MS2 run on RhTa in P4/mmm, on the lattice of TaPt finished: DOS within ~0.2 eV of EF = 0.825 states/eV per atom, avg. Fermi velocity vF = 6.288 10⁵ m/s
WC run on GaCoOsTi in F-43m, on the lattice of TiFeCoGa finished: DOS within ~0.2 eV of EF = 0.210 states/eV per atom, avg. Fermi velocity vF = 2.291 10⁵ m/s, largest atomic spin magnetic moment = 0.000 μ_B
LDA (VWN) run on RuTiGe in P-62m finished: DOS within ~0.2 eV of EF = 0.639 states/eV per atom
TM run on Co3Ru3WTa in P4mm finished: DOS within ~0.2 eV of EF = 0.823 states/eV per atom
r²SCAN run on NiCoGeSi3 in R3m, +0.8% uniaxial strain along [0001] finished: DOS within ~0.2 eV of EF = 0.194 states/eV per atom, strain energy = 0.578 meV atom⁻¹, uniaxial normal stress (compression negative) = 1.804 GPa
HSE03 run on Mg2LaPd2 in I4/mmm finished: DOS within ~0.2 eV of EF = 0.433 states/eV per atom
mBEEF run on InPdCa2N in P4/mmm finished: DOS within ~0.2 eV of EF = 0.680 states/eV per atom
LDA run on Ga2ZnV in P4/mmm finished: DOS within ~0.2 eV of EF = 0.875 states/eV per atom, avg. Fermi velocity vF = 2.781 10⁵ m/s, spin polarisation near the Fermi level = 23.88 %, largest atomic spin magnetic moment = 0.276 μ_B
LDA run on CuSnP in P-62m finished: DOS within ~0.2 eV of EF = 0.200 states/eV per atom
HSE06 run on MgCo2Al3 in P4/mmm, on the lattice of MgRu2Al3 finished: DOS within ~0.2 eV of EF = 0.290 states/eV per atom, spin polarisation near the Fermi level = -15.28 %, largest atomic spin magnetic moment = 1.266 μ_B
LDA run on NbH in Cccm finished: DOS within ~0.2 eV of EF = 0.280 states/eV per atom, avg. Fermi velocity vF = 6.437 10⁵ m/s
optB86b-vdW run on Sn2La4Ca2AsN in I4/mmm finished: DOS within ~0.2 eV of EF = 0.638 states/eV per atom
WC run on BAl4N2As3 in I-4m2 finished: DOS within ~0.2 eV of EF = 0.171 states/eV per atom
PBEsol run on HgNiYGe2 in I-4m2, +2.25% biaxial strain in the (001) plane finished: DOS within ~0.2 eV of EF = 0.276 states/eV per atom, strain energy = 7.358 meV atom⁻¹, ⟨σ∥⟩ (tension positive) = 2.624 GPa
PBEsol run on RuPt4 in I4/m finished: DOS within ~0.2 eV of EF = 1.338 states/eV per atom, GH = 122.6 GPa, E_Hill = 323.8 GPa, elastic constant C11 = 445.6 GPa, elastic constant C12 = 219.1 GPa, elastic constant C13 = 238.2 GPa
PBEsol+U run on CaSi2 in P6/mmm, on the lattice of BaSi2 finished: DOS within ~0.2 eV of EF = 0.544 states/eV per atom
r²SCAN run on W2ZrTiN4 in Amm2 finished: DOS within ~0.2 eV of EF = 0.137 states/eV per atom
BEEF-vdW run on Nb5Si in Cmmm finished: DOS within ~0.2 eV of EF = 0.871 states/eV per atom
WC run on Mg4Pt3AuGa2 in C2, +2% biaxial strain in the (001) plane finished: DOS within ~0.2 eV of EF = 0.316 states/eV per atom, strain energy = 7.431 meV atom⁻¹, ⟨σ∥⟩ (tension positive) = 3.214 GPa
vdW-DF-cx run on SnTi3 in Pm-3m finished: DOS within ~0.2 eV of EF = 1.471 states/eV per atom
TASK run on B3N2As in P3m1, at 6 GPa finished: DOS within ~0.2 eV of EF = 0.068 states/eV per atom
BLYP run on SnGa2CuSr in Imm2 finished: DOS within ~0.2 eV of EF = 0.398 states/eV per atom
HSE06 run on GaAl4N2As3 in R3m, +1.5% biaxial strain in the (0001) plane finished: DOS within ~0.2 eV of EF = 0.024 states/eV per atom, strain energy = 4.687 meV atom⁻¹, ⟨σ∥⟩ (tension positive) = 2.803 GPa
r²SCAN run on Mo2GeSi3 in C2, on the lattice of Ti2GeSi3 finished: DOS within ~0.2 eV of EF = 0.109 states/eV per atom
r²SCAN run on LiPtTi4 in P4/mmm, -0.8% biaxial strain in the (110) plane finished: DOS within ~0.2 eV of EF = 0.534 states/eV per atom, strain energy = 0.880 meV atom⁻¹, ⟨σ∥⟩ (tension positive) = -1.127 GPa
r²SCAN run on ScCo4Zn in F-43m, +1.5% uniaxial strain along [111] finished: DOS within ~0.2 eV of EF = 0.958 states/eV per atom, spin polarisation near the Fermi level = -53.56 %, largest atomic spin magnetic moment = 1.757 μ_B, strain energy = 1.094 meV atom⁻¹, uniaxial normal stress (compression negative) = 1.999 GPa
LAK run on PbInTe in R-3m, on the lattice of InGeTe finished: DOS within ~0.2 eV of EF = 0.162 states/eV per atom
HSE03 run on Cu3Ir2Pt in P-6m2, +2.25% biaxial strain in the (0001) plane, other dimensions held finished: DOS within ~0.2 eV of EF = 0.737 states/eV per atom, strain energy = 24.61 meV atom⁻¹, ⟨σ∥⟩ (tension positive) = 12.05 GPa
PBEsol run on Y3ZnGa3Ge2 in P-62m finished: DOS within ~0.2 eV of EF = 0.348 states/eV per atom, GH = 45.39 GPa, E_Hill = 115.2 GPa, elastic constant C11 = 132.5 GPa, elastic constant C12 = 58.44 GPa, elastic constant C13 = 54.03 GPa
r2SCAN+rVV10 run on Ca2Co3Au in R-3m, -2% biaxial strain in the (10-10) plane finished: DOS within ~0.2 eV of EF = 0.618 states/eV per atom, spin polarisation near the Fermi level = -59.99 %, largest atomic spin magnetic moment = 1.672 μ_B
r²SCAN run on V2Nb in Fd-3m finished: DOS within ~0.2 eV of EF = 1.515 states/eV per atom
SG4 run on AlPtPd2 in P4/mmm finished: DOS within ~0.2 eV of EF = 0.485 states/eV per atom, avg. Fermi velocity vF = 6.148 10⁵ m/s, GH = 68.77 GPa, E_Hill = 186.1 GPa, elastic constant C11 = 299.9 GPa, elastic constant C12 = 137.4 GPa